Simulation summary

compound	system	functional	remark	coverage-averaged reaction energy, 0 → this coverage [eV]	mean energy change of the reaction on going from 4.1 nm⁻² to this coverage [eV]
GaN(10-10), with one NH2 on each top Ga and one H on each top N, after replacing 6.1 NH2 per nm² by F	reaction NH2(surface) + HF(g) → F(surface) + NH3(g), 0.99 nm² cell	HSE06//r2SCAN+rVV10	not checked against measurements	-0.75	-0.46